First-principles data

La₄Mn₂As₅ (space group P-3m1, No. 164) | r2SCAN+rVV10 | largest local spin moment inside an integration sphere: 4.00 Bohr magnetons
Y₃Fe₂Ge₇ (space group Cmmm, No. 65) | DFT-r2SCAN | largest local spin moment inside an integration sphere: 1.56 Bohr magnetons
CrRh (space group Cmmm, No. 65) | DFT-r2SCAN | largest local spin moment inside an integration sphere: 2.65 Bohr magnetons
Sc₄NbCo₅ (space group P4/mmm, No. 123) | DFT-r2SCAN | largest local spin moment inside an integration sphere: 1.46 Bohr magnetons
CNTSe (space group C2, No. 5) | DFT-r2SCAN | largest local spin moment inside an integration sphere: 1.18 Bohr magnetons
Zn₂NiAsO₆ (space group C2/c, No. 15) | r2SCAN+U | largest local spin moment inside an integration sphere: 1.01 Bohr magnetons
C10H10Br4MnN2 (space group C2/c) | r2SCAN+rVV10 | largest local spin moment inside an integration sphere: 4.48 Bohr magnetons
Sr2CoN2 (space group I4/mmm) | DFT-r2SCAN | largest local spin moment inside an integration sphere: 2.06 Bohr magnetons
Cs₂KCoF₆ (space group Immm, No. 71) | r2SCAN+U | largest local spin moment inside an integration sphere: 3.16 Bohr magnetons
TlNiCrCl₆ (space group P312, No. 149) | r2SCAN+U+rVV10 | largest local spin moment inside an integration sphere: 2.74 Bohr magnetons
NaCoF₆ (space group R-3m, No. 166) | r2SCAN+U | largest local spin moment inside an integration sphere: 1.52 Bohr magnetons
Na₂MnNpSe₄ (space group P2/m, No. 10) | DFT-r2SCAN | largest local spin moment inside an integration sphere: 4.45 Bohr magnetons